First-principles data

When Ca<sub>2</sub>AsI(11-20) surface (space group R-3m) (10.8 Å thick) is calculated with rev-vdW-DF2, the VBM depth below vacuum is 4.07 eV. We ran DFT (LDA) on NaLiZnTe<sub>2</sub>(11-20) surface (space group P3m1) (6.6 Å thick) and found that its VBM depth below vacuum is 5.28 eV. We ran HISS+SOC on AgIn<sub>2</sub>AsSe<sub>2</sub>(100) surface (space group I-4m2) (6.4 Å thick) (remark: doubtful: the run may have ended in a false, metastable or unconverged electronic or spin state) and found that its VBM depth below vacuum is 4.85 eV. We ran revTPSS on the (100) surface of Rb2SiH5F (space group I4mm) (11.4 Å film) and found that its VBM depth below vacuum is 4.63 eV. We ran HSE06+D3(BJ) on a 2D form of AgSeO3 (space group #2) (1 layer) (remark: doubtful: this k-mesh is coarse for a metal) and found that its VBM depth below vacuum is 7.30 eV. When Cs<sub>2</sub>Te<sub>3</sub>(100) surface (space group Immm) (4.4 Å thick) is calculated with DFT-r2SCAN, the VBM depth below vacuum is 3.57 eV. When BaMoO<sub>4</sub>(001) surface (space group P2<sub>1</sub>/m) (7.5 Å thick) is calculated with HISS+SOC, the VBM depth below vacuum is 7.60 eV. When the (11-20) surface of Pb4SnS2Se3 (space group R-3m) (6.4 Å film) is calculated with DFT-r2SCAN, the VBM depth below vacuum is 4.14 eV. When La<sub>2</sub>WN<sub>4</sub>(001) surface (space group Fddd) (16.4 Å thick) is calculated with DFT-PBEsol, the VBM depth below vacuum is 5.06 eV. When CdHg<sub>2</sub>S<sub>2</sub>Se(010) surface (space group Cmc2<sub>1</sub>) (3.6 Å thick) is calculated with DFT-PBEsol, the VBM depth below vacuum is 5.45 eV. When ordered In<sub>0.5</sub>Sc<sub>0.5</sub>N(010) surface (space group Pmc2<sub>1</sub>) (12.2 Å thick) is calculated with DFT-r2SCAN, the VBM depth below vacuum is 5.33 eV. When a 2D sheet of MoTe<sub>2</sub> (space group P-6m2) (2 layers thick) is calculated with LAK, the VBM depth below vacuum is 4.86 eV. When MoTe2 (P63/mmc) is measured, the ionisation energy is 4.9 eV ((0001) face, photoemission). When HfAs(001) surface (space group Cmcm) (4.4 Å thick) is calculated with r2SCAN+SOC, the VBM depth below vacuum is 4.17 eV. We ran DFT-HSE06 on the (10-10) surface of LiTl2TiCl6 (space group P-3m1) (5.9 Å film) and found that its VBM depth below vacuum is 5.88 eV. When RbO<sub>4</sub>Br(100) surface (space group Pnma) (14.1 Å thick) is calculated with MGGAC, the VBM depth below vacuum is 7.52 eV. When ordered AlP<sub>0.8</sub>As<sub>0.2</sub>(010) surface (space group Cm) (3.9 Å thick) is calculated with r2SCAN+D4, the VBM depth below vacuum is 6.21 eV.